Simulation summary

DFT (r2SCAN) predicts that Sr2SiO3Cl2 (I4/m, No. 87) has a number of 3p electrons per silicon atom in filled states of 0.9, an occupied Si 3p band center relative to the valence band maximum of -4.00 eV, a number of 2p electrons per oxygen atom in filled states of 5.2, an occupied O 2p band center relative to the valence band maximum of -2.05 eV, a number of 3p electrons per chlorine atom in filled states of 5.8 and an occupied Cl 3p band center relative to the valence band maximum of -1.05 eV.
DFT (r2SCAN) predicts that SrGe5 (Imma) has an average QTAIM atomic volume of Sr of 20.0 Å3 and an average QTAIM atomic volume of Ge of 22.8 Å3.